Computed values

| crystal | functional | remark | result |
|---|---|---|---|
| fcc aluminum (100) on cubic rhodium silicide (100), lattice match 4 | r2SCAN+rVV10 | - | interface separation energy 2.54 J/m2; closest atomic contact across the interface 2.38 angstrom; Φ(Al) − Φ(RhSi) -0.0792 eV |
| cubic HoTl (110) on cubic tantalum nitride (100) | r2SCAN+rVV10 | - | interface separation energy 2.20 J/m2; closest atomic contact across the interface 2.34 angstrom; Φ(HoTl) − Φ(TaN) 0.879 eV |
| β-WP₂ (010) on hexagonal ruthenium (101̄1), lattice match 3 | r2SCAN+rVV10 | - | interface separation energy 3.78 J/m2; closest atomic contact across the interface 2.19 angstrom; Φ(WP₂) − Φ(Ru) 0.0562 eV |
| 1T-PdTe₂ (0001) on cubic strontium telluride (100) | r2SCAN+rVV10 | this method failed a lab check: work of separation | interface separation energy 0.421 J/m2 |